Computed values

compound & space group & case & functional & remark & result \\
\hline
HfOsSi (hafnium osmium silicide) & Ima2, #46 & r2SCAN-relaxed structure, c < a < b & LAK & - & ρλ along the a axis at constant λ 18.2 ×10⁻¹⁶ Ω m²; product of bulk resistivity and electron mean free path for current along b, with constant mean free path 71.6 ×10⁻¹⁶ Ω m²; c-axis ρ₀λ figure of merit in the constant-mean-free-path approximation 54.1 ×10⁻¹⁶ Ω m²; constant-mean-free-path ρλ (harmonic mean over the three principal axes) 34.3 ×10⁻¹⁶ Ω m² \\
Ca & Im-3m & - & LAK & not checked against measurements; the lattice has imaginary phonons at 295 K in one or more functionals & resistivity–mean free path product, constant-λ approximation 10.7 ×10⁻¹⁶ Ω m² \\
Sr-In compound Sr$_3$In$_{11}$ & Immm, #71 & r²SCAN geometry, a < b < c setting & r²SCAN + spin-orbit coupling & - & ρλ along the a axis at constant λ 19.8 ×10⁻¹⁶ Ω m²; product of bulk resistivity and electron mean free path for current along b, with constant mean free path 25.8 ×10⁻¹⁶ Ω m²; c-axis ρ₀λ figure of merit in the constant-mean-free-path approximation 21.4 ×10⁻¹⁶ Ω m²; constant-mean-free-path ρλ (harmonic mean over the three principal axes) 22.1 ×10⁻¹⁶ Ω m² \\
C40 niobium disilicide & P6$_2$22, #180 & r2SCAN-relaxed structure & DFT (r2SCAN) & - & ρλ along the a axis at constant λ 20.2 ×10⁻¹⁶ Ω m²; c-axis ρ₀λ figure of merit in the constant-mean-free-path approximation 20.1 ×10⁻¹⁶ Ω m²; constant-mean-free-path ρλ (harmonic mean over the three principal axes) 20.2 ×10⁻¹⁶ Ω m² \\
La-Ni-In compound LaNi$_2$In & Pmma, #51 & relaxed using the r2SCAN functional, b the shortest axis and c the longest & LAK & - & ρλ along the a axis at constant λ 16.4 ×10⁻¹⁶ Ω m²; product of bulk resistivity and electron mean free path for current along b, with constant mean free path 15.3 ×10⁻¹⁶ Ω m²; c-axis ρ₀λ figure of merit in the constant-mean-free-path approximation 21.2 ×10⁻¹⁶ Ω m²; constant-mean-free-path ρλ (harmonic mean over the three principal axes) 17.3 ×10⁻¹⁶ Ω m² \\
hcp Pb & P63/mmc & - & LAK & not checked against measurements; the lattice has imaginary phonons at 295 K in one or more functionals & ρλ along the a axis at constant λ 9.10 ×10⁻¹⁶ Ω m²; c-axis ρ₀λ figure of merit in the constant-mean-free-path approximation 7.91 ×10⁻¹⁶ Ω m²; directionally averaged resistivity–mean free path product, constant-λ approximation 8.66 ×10⁻¹⁶ Ω m² \\
Ni12P5 & I4/m & r2SCAN structure & hybrid DFT (HSE06) & - & ρλ along the a axis at constant λ 20.2 ×10⁻¹⁶ Ω m²; c-axis ρ₀λ figure of merit in the constant-mean-free-path approximation 12.3 ×10⁻¹⁶ Ω m²; constant-mean-free-path ρλ (harmonic mean over the three principal axes) 16.6 ×10⁻¹⁶ Ω m² \\
6R-calcium disilicide & R$\bar{3}$m, #166 & - & LAK & not checked against measurements & ρλ along the a axis at constant λ 43.2 ×10⁻¹⁶ Ω m²; c-axis ρ₀λ figure of merit in the constant-mean-free-path approximation 89.9 ×10⁻¹⁶ Ω m²; directionally averaged resistivity–mean free path product, constant-λ approximation 52.2 ×10⁻¹⁶ Ω m² \\
La-Zn-Al compound LaZn$_2$Al$_2$ & I4/mmm, #139 & r2SCAN-relaxed structure & LAK & - & ρλ along the a axis at constant λ 15.5 ×10⁻¹⁶ Ω m²; c-axis ρ₀λ figure of merit in the constant-mean-free-path approximation 22.2 ×10⁻¹⁶ Ω m²; constant-mean-free-path ρλ (harmonic mean over the three principal axes) 17.3 ×10⁻¹⁶ Ω m² \\
Sr-Mg-Pt compound SrMgPt & Pnma, #62 & relaxed using the r2SCAN functional, b the shortest axis and c the longest & hybrid DFT (HSE06) & - & ρλ along the a axis at constant λ 24.2 ×10⁻¹⁶ Ω m²; product of bulk resistivity and electron mean free path for current along b, with constant mean free path 18.5 ×10⁻¹⁶ Ω m²; c-axis ρ₀λ figure of merit in the constant-mean-free-path approximation 25.1 ×10⁻¹⁶ Ω m²; constant-mean-free-path ρλ (harmonic mean over the three principal axes) 22.2 ×10⁻¹⁶ Ω m² \\
TiIr & P4/mmm & r2SCAN structure & r²SCAN + spin-orbit coupling & the lattice has imaginary phonons at 295 K in one or more functionals & ρλ along the a axis at constant λ 8.00 ×10⁻¹⁶ Ω m²; c-axis ρ₀λ figure of merit in the constant-mean-free-path approximation 5.36 ×10⁻¹⁶ Ω m²; constant-mean-free-path ρλ (harmonic mean over the three principal axes) 6.87 ×10⁻¹⁶ Ω m² \\
full-Heusler GeLiPd$_2$ & - & r2SCAN-relaxed structure & r²SCAN + spin-orbit coupling & the lattice has imaginary phonons at 295 K in one or more functionals & resistivity–mean free path product, constant-λ approximation 7.88 ×10⁻¹⁶ Ω m² \\
Li-Pt compound LiPt & P$\bar{6}$m2, #187 & - & DFT (PBEsol) & not checked against measurements & ρλ along the a axis at constant λ 7.27 ×10⁻¹⁶ Ω m²; c-axis ρ₀λ figure of merit in the constant-mean-free-path approximation 29.3 ×10⁻¹⁶ Ω m²; directionally averaged resistivity–mean free path product, constant-λ approximation 9.70 ×10⁻¹⁶ Ω m² \\
ZrCo$_3$B$_2$ (zirconium cobalt boride) & R$\bar{3}$m, #166 & r2SCAN-relaxed structure & LAK & - & ρλ along the a axis at constant λ 32.3 ×10⁻¹⁶ Ω m²; c-axis ρ₀λ figure of merit in the constant-mean-free-path approximation 9.02 ×10⁻¹⁶ Ω m²; constant-mean-free-path ρλ (harmonic mean over the three principal axes) 17.4 ×10⁻¹⁶ Ω m² \\
ScRhGe (scandium rhodium germanide) & Pnma, #62 & relaxed using the r2SCAN functional, b the shortest axis and c the longest & LAK & - & ρλ along the a axis at constant λ 36.3 ×10⁻¹⁶ Ω m²; product of bulk resistivity and electron mean free path for current along b, with constant mean free path 21.3 ×10⁻¹⁶ Ω m²; c-axis ρ₀λ figure of merit in the constant-mean-free-path approximation 29.4 ×10⁻¹⁶ Ω m²; constant-mean-free-path ρλ (harmonic mean over the three principal axes) 27.7 ×10⁻¹⁶ Ω m² \\
half-Heusler MgAuSn & F-43m & r2SCAN structure & LAK & - & resistivity–mean free path product, constant-λ approximation 11.9 ×10⁻¹⁶ Ω m² \\
Y-Co-Ga compound YCoGa$_5$ & P4/mmm, #123 & r2SCAN-relaxed structure & DFT (PBEsol) & - & ρλ along the a axis at constant λ 13.7 ×10⁻¹⁶ Ω m²; c-axis ρ₀λ figure of merit in the constant-mean-free-path approximation 24.5 ×10⁻¹⁶ Ω m²; constant-mean-free-path ρλ (harmonic mean over the three principal axes) 16.1 ×10⁻¹⁶ Ω m² \\
Ca5Hg3 & I4/mcm & r2SCAN structure & DFT (PBEsol) & - & ρλ along the a axis at constant λ 23.8 ×10⁻¹⁶ Ω m²; c-axis ρ₀λ figure of merit in the constant-mean-free-path approximation 20.5 ×10⁻¹⁶ Ω m²; constant-mean-free-path ρλ (harmonic mean over the three principal axes) 22.5 ×10⁻¹⁶ Ω m² \\
Ca-Au compound Ca$_3$Au$_4$ & R$\bar{3}$, #148 & r2SCAN-relaxed structure & DFT (r2SCAN) & - & ρλ along the a axis at constant λ 24.3 ×10⁻¹⁶ Ω m²; c-axis ρ₀λ figure of merit in the constant-mean-free-path approximation 20.0 ×10⁻¹⁶ Ω m²; constant-mean-free-path ρλ (harmonic mean over the three principal axes) 22.7 ×10⁻¹⁶ Ω m² \\
La-Au compound La$_2$Au & Pnma, #62 & relaxed using the r2SCAN functional, b the shortest axis and c the longest & DFT (PBEsol) & - & ρλ along the a axis at constant λ 18.3 ×10⁻¹⁶ Ω m²; product of bulk resistivity and electron mean free path for current along b, with constant mean free path 16.4 ×10⁻¹⁶ Ω m²; c-axis ρ₀λ figure of merit in the constant-mean-free-path approximation 36.2 ×10⁻¹⁶ Ω m²; constant-mean-free-path ρλ (harmonic mean over the three principal axes) 21.0 ×10⁻¹⁶ Ω m² \\
Zr-Ni-Al compound ZrNi$_2$Al$_5$ & I4/mmm, #139 & - & DFT (PBEsol) & not checked against measurements & ρλ along the a axis at constant λ 13.4 ×10⁻¹⁶ Ω m²; c-axis ρ₀λ figure of merit in the constant-mean-free-path approximation 33.7 ×10⁻¹⁶ Ω m²; directionally averaged resistivity–mean free path product, constant-λ approximation 16.8 ×10⁻¹⁶ Ω m² \\
PtPb4 & P4/nbm & r2SCAN structure & LAK & - & ρλ along the a axis at constant λ 16.8 ×10⁻¹⁶ Ω m²; c-axis ρ₀λ figure of merit in the constant-mean-free-path approximation 16.7 ×10⁻¹⁶ Ω m²; constant-mean-free-path ρλ (harmonic mean over the three principal axes) 16.8 ×10⁻¹⁶ Ω m² \\
hexagonal tantalum diboride & - & r2SCAN-relaxed structure & LAK & - & ρλ along the a axis at constant λ 5.82 ×10⁻¹⁶ Ω m²; c-axis ρ₀λ figure of merit in the constant-mean-free-path approximation 5.43 ×10⁻¹⁶ Ω m²; constant-mean-free-path ρλ (harmonic mean over the three principal axes) 5.69 ×10⁻¹⁶ Ω m² \\
Heusler Cu2ZrAl & Fm-3m & - & LAK & not checked against measurements & resistivity–mean free path product, constant-λ approximation 12.4 ×10⁻¹⁶ Ω m² \\